DFT results

With r2SCAN on r2SCAN+rVV10 geometries, we obtain for the adsorbed product of the step SiH(NMe2)3 → SiH(NMe2)2* + NMe2* on bare monoclinic HfO2(-111) (coverage 0.76 per nm²) (remark: the product may have lower forms) a shift of the vacuum level by the adsorbate (relative to the adsorbate-free surface) of -1.00 eV.